Calculated properties

1. orthorhombic Cs2MgCdAg2S4 (space group C222): DFT (LDA) computed band gap 2.13 eV
2. orthorhombic Rb4LiI5 (space group Immm): DFT-HSE06 computed band gap 4.64 eV
3. 2H-BaNiO3, -1% equibiaxial strain in (11-20): DFT-HSE06 computed band gap 3.24 eV
4. trigonal TiW3S4Se4 (space group P3m1): HSE06+D3(BJ) (remark: doubtful) computed band gap 0.20 eV
5. 1T-Nb2CS2, 1 GPa: rev-vdW-DF2 computed band gap 0.00 eV; vs lab value: Nb2CS2 (MXene) at ambient pressure: band gap = 0 eV (a metal, no gap)
6. Mg4VO5 (space group I4/m), spins parallel: PBEsol+SOC computed band gap 0.38 eV
7. Rb2Ag2ZrSe4 (space group C222), at 1 GPa: DFT-HSE06 computed band gap 2.58 eV
8. Na3VTe4 (space group I-43m): vdW-DF3-opt2 (remark: doubtful: the gap is so narrow that the bands may be crossed or inverted) computed band gap 0.06 eV